Calculated properties

[HSE06@PBE] ordered Ta0.25Nb0.75N [Pmm2], +1.5% uniaxial strain along [010]: calculated E_g = 0.97 eV
[PBE] SrAl4O7 (strontium dialuminate) [C2/c], -3.6% uniaxial strain along [100]: calculated E_g = 3.95 eV; vs experiment: SrAl4O7 (C2/c): optical gap = 5.11 eV (powder, doped with 15% Dy3+, combustion synthesis, UV absorption)
[PBEsol] zinc-blende magnesium selenide [F-43m]: calculated E_g = 2.53 eV; vs experiment: band gap = 4.05 eV (zinc blende, 300 K)
[HSE06@PBE] zinc-blende boron phosphide, -1% uniaxial strain along [110]: calculated E_g = 1.88 eV; vs experiment: unstrained BP (zinc blende, F-43m): band gap = 2.0 eV
[r2SCAN] Pt2Ge3 [Pnma], +2.4% uniaxial strain along [001], other dimensions held: calculated E_g = 0.00 eV
[HSE06@PBE] gamma-germanium nitride, +2% biaxial strain in the (111) plane, other dimensions held: calculated E_g = 2.96 eV
[B3LYP] kutnahorite (CaMnC2O6), on the lattice of CaMgC2O6: calculated E_g = 4.94 eV
[GW (G₀W₀@LDA)] fluorite zirconia, at 3 GPa: calculated E_g = 5.08 eV; vs experiment: ZrO2 (cubic, Fm-3m) at ambient pressure: band gap = 5.7 eV
[r2SCAN] NaNbO3 (sodium niobate) [R3m], +2.4% biaxial strain in the (11-20) plane: calculated E_g = 2.84 eV; vs experiment: unstrained NaNbO3 (Pbcm): band gap = 3.4 eV (approximate typical value)
[PBE] HfTaO4 [R-3m], -1.5% uniaxial strain along [0001], other dimensions held: calculated E_g = 0.00 eV
[HSE06] CuAu-ordered In0.5Ga0.5P [P-4m2]: calculated E_g = 2.01 eV; vs experiment: In0.5Ga0.5P (alloy, F-43m): band gap = 1.98 eV
[PBE] MnPdCo2 [P4mm], +1.5% uniaxial strain along [001]: calculated E_g = 0.00 eV
[vdW-DF-cx] Ta5VC6 [P-3m1], +3% uniaxial strain along [11-20]: calculated E_g = 0.00 eV
[HSE06@PBE] InGa2P3 [P3m1]: calculated E_g = 1.83 eV
[LDA] Ge3HfO8 [P2/m]: calculated E_g = 1.52 eV
[PBEsol] HfN [F-43m], -1% biaxial strain in the (110) plane: calculated E_g = 0.00 eV; vs experiment: unstrained HfN (Fm-3m): band gap = 0 eV (a metal, no gap)